At the r2SCAN meta-GGA level, orthorhombic O8Ti3V in C222 (-1.5% (100) biaxial strain) shows a mean atomic volume of 11.1 A^3/atom.